Simulation summary

the aqueous cleavage of the Ge-N bond of Ge(OH)3-NHGeH3 (a cluster model of germanium oxynitride) by HF2⁻, 3 further explicit waters, etchant at 1 mol/L, associative path by ωB97M-V/SMD//B3LYP-D4 (remark: this method missed its lab check) => Gibbs energy of the product complex relative to the separated reactants (25 °C) -28.0 kJ/mol
Ti–O bond cleavage in TiF$_3$-OTi(OH)$_3$ (a cluster model of TiO$_2$) by F⁻ in aqueous solution, 3 extra explicit H2O, [etchant] = 1 M, incoming ligand coordinates to the metal first by PBE0-D3(BJ)/SMD//B3LYP-D4 (remark: this method missed its lab check; includes the metal's uptake of water; the metal may hold too few waters; forms with a further bridge, which can be much lower, were left out) => Gibbs energy of the product complex relative to the separated reactants (25 °C) -26.2 kJ/mol
the aqueous cleavage of the Si-N bond of SiF2-NH in the ring SiF2NH(SiH2NH)2 (a cluster model of silicon nitride) by HF2⁻, 3 further explicit waters, etchant at 1 mol/L, associative path by ωB97M-V/C-PCM//B3LYP-D4 (remark: this method missed its lab check) => Gibbs energy of the product complex relative to the separated reactants (25 °C) -67.6 kJ/mol
aqueous cleavage of the Si-O bond of Si(OSiH3)(OH)2-OSiH3 (a cluster model of SiO2) by water (helped by NH4⁺), associative attack at 1 molar etchant, with 3 more water molecules included explicitly by LC-ωPBE-D3(BJ)/SMD//B3LYP-D4 (remark: this method missed its lab check) => Gibbs energy of the product complex relative to the separated reactants (25 °C) 35.3 kJ/mol
Si–N bond scission by aqueous HF/CH3COOH in the SiN_x model cluster Si(NHSiH$_3$)$_2$F-NHSiH$_3$, reactants plus 3 explicit H2O, preformed etchant complex conc. 1 M, associative mechanism by r²SCAN-D4/SMD//B3LYP-D4 (remark: this method missed its lab check) => Gibbs energy of the product complex relative to the separated reactants (25 °C) -40.5 kJ/mol
the aqueous cleavage of the Si-O bond of Si(OSiH3)(OH)F-OSiH3 (a cluster model of SiO2) by HF, 3 further explicit waters, etchant at 1 mol/L, associative path by ωB97M-V/C-PCM//B3LYP-D4 (remark: this method missed its lab check) => Gibbs energy of the product complex relative to the separated reactants (25 °C) 23.3 kJ/mol
oxidation of the Ge-Si bond in the SiGe cluster model Ge(SiH$_3$)(OH)$_2$-SiH$_3$ by aqueous peracetic acid, with 3 extra water molecules treated explicitly, 1 mol L⁻¹ etchant, oxidation via a multistep mechanism by ωB97M-V/C-PCM//B3LYP-D4 (remark: this method missed its lab check) => Gibbs energy of the product complex relative to the separated reactants (25 °C) -442.7 kJ/mol
Si(NH$_2$)$_3$-NH$_2$ + NH$_4$⁺/HF$_2$⁻ reaction in water (Si–N cleavage, silicon nitride cluster model), reactants plus 3 explicit H2O, preformed etchant complex conc. 1 M, associative mechanism by ωB97M-V/C-PCM//B3LYP-D4 (remark: this method missed its lab check) => Gibbs energy of the product complex relative to the separated reactants (25 °C) -73.6 kJ/mol
HF-mediated Si–N bond breaking with H$_3$O⁺ participation in the SiF$_3$-N(SiH$_3$)$_2$ cluster model of SiN_x in aqueous media, reactants plus 3 explicit H2O, preformed etchant complex conc. 1 M, associative mechanism by ωB97M-V/C-PCM//B3LYP-D4 (remark: this method missed its lab check) => Gibbs energy of the product complex relative to the separated reactants (25 °C) -33.5 kJ/mol
Si-O hydrolysis aided by F⁻ (aqueous, SiO$_2$ modeled as the cluster Si(OSiH$_3$)F$_2$-OSiH$_3$), associative attack at 1 molar etchant, with 3 more water molecules included explicitly by ωB97M-V/C-PCM//B3LYP-D4 (remark: this method missed its lab check) => Gibbs energy of the product complex relative to the separated reactants (25 °C) 24.2 kJ/mol
Si-O hydrolysis step in acidic wet etching of SiO$_2$ (modeled by the Si(OSiH$_3$)(OH)F-OSiH$_3$ cluster) with aqueous H$_3$O⁺, associative attack at 1 molar etchant, with 3 more water molecules included explicitly by ωB97M-V/SMD//B3LYP-D4 (remark: this method missed its lab check; probably too high, as the hydronium must stay beside the bond) => Gibbs energy of the product complex relative to the separated reactants (25 °C) 49.9 kJ/mol
aqueous cleavage of the Si-O bond of Si(OH)3-OPO(OH)2 (a cluster model of phosphosilicate glass) by HF with H3O⁺, reactants plus 3 explicit H2O, preformed etchant complex conc. 1 M, associative mechanism by r²SCAN-D4/SMD//B3LYP-D4 (remark: this method missed its lab check) => Gibbs energy of the product complex relative to the separated reactants (25 °C) -31.4 kJ/mol